Calculated properties

We ran DFT (LDA) on Ru substituting for Pt (site 3 of 3) in PtS [P42/m] (12.5% Ru) and found that its computed HOMO-LUMO energy gap ΔE_HL is 0.000 eV. We ran vdW-DF2 on AgCuIn4 [Cccm] and found that its N(E) within ~0.4 eV of E_F is 0.369 states/eV per atom. We ran MN15 on orthorhombic LuBiO3 [No. 62] and found that its computed width of the largest electronic gap close to E_F is 5.700 eV and its computed HOMO-LUMO energy gap ΔE_HL is 5.700 eV. We ran DFT-r2SCAN on neutral tantalum on the cobalt site (Ta_Co) (next to 8 Co, 1 Nb and 3 Ta) in hexagonal Ta3NbCo12 [No. 187] (48 atoms/cell) and found that its N(E) within ~0.4 eV of E_F is 0.844 states/eV per atom. When a rhombohedral Pt3Zn2(10-11) slab [No. 166] (4.8 Å thick film) is calculated with BEEF-vdW, the work function Φ is 4.99 eV. When rhombohedral LiIrBi2O6 [No. 146] is calculated with DFT (LDA), the N(E) within ~0.4 eV of E_F is 0.464 states/eV per atom. When neutral nitrogen at an interstitial site (N_i) in tetragonal MgPd3Au12 [No. 123] (32 atoms/cell) is calculated with vdW-DF3-opt2, the N(E) within ~0.4 eV of E_F is 0.329 states/eV per atom. When a (10-11) film of Ta5Nb2Ni6 (about 8 Å thick (on the ordered crystal's own axes), with V for the outermost Nb) is calculated with DFT-HSE06, the work function Φ is 4.44 eV. We ran r²SCAN+SOC on a niobium substitutional on tantalum (Nb_Ta) (site 3 of 3) in monoclinic Ta5Mo3 [No. 12] (1 out of 15) and found that its N(E) within ~0.4 eV of E_F is 0.783 states/eV per atom. When an orthorhombic La3Zn2Ga(100) slab [No. 65] (10.5 Å thick film) is calculated with DFT-HSE06 (remark: doubtful: it includes the strain energy of another functional's geometry), the specific surface energy is 0.78 J/m². We ran DFT-PBEsol on orthorhombic RuRh3Al8 [No. 71] (remark: doubtful: it relaxed to a cell whose proportions differ from the given one's by over 8%) and found that its V/N is 13.9 Å³ per atom. When Sr substituting for Ca in Ca2RhPt3Si4 [C222] (1 in 6) is calculated with DFT-r2SCAN, the lattice constant a is 5.825 Å, the b-axis length is 5.830 Å, the cell length c is 10.13 Å, the average distance from the dopant site to its 16 nearest neighbors is 3.230 Å and the volumetric strain based on volume per atom is 0.942 %. We ran DFT-HSE06 on perovskite CsCaH3 [Pm-3m] and found that its hole effective mass (harmonic mean over directions) is 0.927 m0, its Voigt–Reuss–Hill shear modulus is 20.13 GPa, its isotropic Young's modulus in the Voigt–Reuss–Hill (VRH) scheme is 47.39 GPa, its elastic constant C11 is 50.61 GPa, its elastic constant C12 is 11.40 GPa and its elastic constant C44 is 20.48 GPa. We ran DFT-r2SCAN on an orthorhombic beryllium silicon nitride(010) slab [No. 33] (5.7 Å thick film) and found that its computed lowest direct bandgap is 4.582 eV. When neutral nitrogen at an interstitial site (N_i) in trigonal ScHf3Al8 [No. 156] (36-atom cell, μ_i = μ_i(pure element)) is calculated with DFT-r2SCAN (remark: doubtful), the formation energy E_f is -0.88 eV. When a neutral yttrium monovacancy (V_Y) in trigonal Mg3Y3PdCuAl [No. 143] (27 atoms/cell) is calculated with BEEF-vdW, the N(E) within ~0.4 eV of E_F is 0.746 states/eV per atom.